First-principles data

rhombohedral LAO [R-3c], Mg_Al-Mg_Al
functional: HSE06
remark: the host may rearrange around Mg_Al–Mg_Al(0); a level of Mg_Al–Mg_Al may be missing
(0/2-) charge transition level above the VBM: 0.66 eV
(0/2-) charge transition level below the CBM: 4.80 eV

VMnFeAl [F-43m]
functional: r2SCAN
universal elastic anisotropy (AU): 5.2

Pb5Zr4TiO15 [Cm], Nb on Ti's site, in the growth that favours it most
functional: r2SCAN with HSE06 band edges
remark: further charges may be stable
formation energy in the +1 charge state with the Fermi level at the valence band maximum: -2.37 eV

Hf6MnTe2 [P-62m]
functional: r2SCAN + SOC
m_orb(Mn) for M ∥ c: -0.008 μ_B
orbital contribution to the Mn magnetic moment with spins oriented along the a axis: -0.025 μ_B

BiInO4 [P2/c], p-type transport
functional: HSE06 + SOC
Seebeck coefficient S at T = 300 K and doping concentration 1e+18 cm⁻³: 759 μV/K
Seebeck coefficient S at T = 300 K and doping concentration 1e+19 cm⁻³: 561 μV/K
Seebeck coefficient S at T = 300 K and doping concentration 1e+20 cm⁻³: 365 μV/K
Seebeck coefficient S at T = 300 K and doping concentration 1e+21 cm⁻³: 182 μV/K

PdPt2Cu5 [I4/mmm]
functional: r2SCAN
principal component of the electric field gradient at the platinum site: 5.05 ×10²¹ V/m²
asymmetry parameter of the electric field gradient at Pt: 0.72

CaFeTi(PO4)3 [R3c], at 300 K
functional: r2SCAN+U
percent 4-phonon contribution to τ⁻¹ of heat-carrying phonons: 16
percentage of lattice thermal conductivity from wave-like tunnelling: 35

Ba8IrPdPt2 [Cmmm]
functional: r2SCAN
principal component of the electric field gradient at the platinum site: 5.33 ×10²¹ V/m²
asymmetry parameter of the electric field gradient at Pt: 1

Ba2Mg2Sr3 [Cmmm]
functional: r2SCAN
resistivity × MFP, worst axis: 144 ×10⁻¹⁶ Ω m²

Co3Ir [Cmmm], 193Ir Mössbauer spectrum
functional: r2SCAN
electric quadrupole splitting at the iridium nucleus: -1.57 mm/s
principal component of the electric field gradient at the iridium site: -9.90 ×10²¹ V/m²
asymmetry parameter of the electric field gradient at Ir: 0.39

FePt6Zr [P4/mmm]
functional: r2SCAN + SOC
orbital contribution to the Fe magnetic moment with spins oriented along the a axis: 0.044 μ_B
m_orb(Fe) for M ∥ c: 0.054 μ_B

MoSe2/BiTeBr heterobilayer
functional: HSE06 with a spin-orbit shift
remark: unreliable, as it has next to no gap
computed band gap Eg of BiTeBr: 1.226 eV
computed band gap Eg of MoSe2: 1.795 eV